First-principles data

With PBEsol, we obtain for Au6Sn2Bi3Sb (space group Amm2, no. 38) (uniaxial strain ∥ [001]: -1.6%) an atomic volume of 23.5 Å3/atom.
Calculations on InSnCu2 (space group P-6m2) with LDA yield a D(E) averaged from about 0.4 eV below to about 0.4 eV above EF of 0.326 states/eV per atom.
With GW (G₀W₀@r2SCAN), we obtain for C7H7NO3S (space group P-1) a calculated band gap Eg of 4.47 eV.
Calculations on GeC (space group P3m1) (at 6 GPa) with HSE06 yield a conduction-band effective mass of 0.45 m0.
Calculations on Y2Co2In (space group Immm, no. 71) with PET-OMat-S (machine-learned potential) yield an atomic volume of 20.0 Å3/atom.
With TASK, we obtain for Cs2SI2Br4 (space group I4/mmm, no. 139) (remark: doubtful) a directional harmonic mean hole mass ⟨1/mh*⟩⁻¹ of 1.211 m0.
Calculations on Ga2SbPAs2 (space group P3m1, no. 156) with r²SCAN yield an atomic volume of 25.1 Å3/atom.
With HSE06+D3(BJ), we obtain for C2N2S3 (space group Pnma, no. 62) (using the C2N2Se3 cell parameters) a min. optical phonon freq. at Γ (imag. as negative) of 28.80 1/cm.
With HSE03, we obtain for SOCl2 (space group P2_1/c, no. 14) a calculated band gap Eg of 4.86 eV.
Calculations on Y3FeIn (space group Pm-3m, no. 221) with PBEsol+SOC yield a D(E) averaged from about 0.2 eV below to about 0.2 eV above EF of 0.810 states/eV per atom.
Calculations on HfPdAu (space group I4mm, no. 107) with PET-OMat-S (machine-learned potential) yield a VRH shear modulus G of 57.43 GPa, a Young's modulus (Voigt–Reuss–Hill average) of 153.7 GPa, an elastic tensor component C11 of 193.4 GPa, an elastic tensor component C12 of 154.7 GPa, an elastic tensor component C13 of 112.1 GPa and an elastic tensor component C33 of 282.6 GPa.
Calculations on PbHg2S3 (space group Cc, no. 9) (using the CdHg2S3 cell parameters) with HSE06 yield an onset of the high-absorption region (α ≥ 10/μm) of 2.660 eV, a reflectivity at 589 nm of 27.25 %, a refractive index n (λ = 589 nm) of 3.184, an absorption index k at 589 nm of 0.003, a refractive index n (λ = 193 nm) of 1.597 and an absorption index k at 193 nm of 2.043.
Calculations on IrNi3Ru6Al2 (space group P3m1, no. 156) with LDA (VWN) yield a D(E) averaged from about 0.4 eV below to about 0.4 eV above EF of 1.247 states/eV per atom.
Calculations on O1-NiO2 (uniaxial strain ∥ [1-100]: -0.8%) with MGGAC (remark: doubtful) yield a conduction-band effective mass of 0.92 m0.
Calculations on ordered Ba0.5Sr0.5Cl2 (space group P4/mmm, no. 123) ((110) in-plane biaxial strain of +1.6%) with PBEsol yield an atomic volume of 30.2 Å3/atom.
Calculations on NiMoF6 (space group R-3, no. 148) (under uniaxial strain of +2.4% in the [0001] direction, other dimensions fixed) with r²SCAN yield a net spin moment of 0.00 μB per atom.